Calculated properties

[r2SCAN ΔSCF on r2SCAN+rVV10 geometries] α-cristobalite SiO₂(101) with 4.9 Q³ silanols/nm², Si atom (in C2H6NSi; bonded to H, N and C, and to O of the surface) of the adsorbed product of the step O-SiH(NMe2)2* → O-SiH(NMeCH2)* + HNMe2 (earlier: SiH(NMe2)3 binds at O-H and loses NMe2 as HNMe2), adsorbate coverage of 0.61 per nm² (remark: not checked against measurements; the product may have lower forms): core-level Si 2p3/2 binding-energy shift (relative to Si bonded to H and 3 N in gaseous SiH(NMe2)3) = 1.38 eV, initial-state part of the Si 2p3/2 shift (relative to Si bonded to H and 3 N in gaseous SiH(NMe2)3) = 1.78 eV, final-state (screening) part of the Si 2p3/2 shift (relative to Si bonded to H and 3 N in gaseous SiH(NMe2)3) = -0.40 eV